DFT results

[scalar-relativistic MP2] Zn–Rh pair (neutral atoms, isolated), lowest electronic state found, classical scattering by the repulsive part of the potential, by centre-of-mass energy (remark: not checked against measurements; less sure, as one determinant describes the pair poorly): MTCS at 100 eV = 4.13 Å², MTCS at 300 eV = 2.61 Å², MTCS at 1000 eV = 1.43 Å²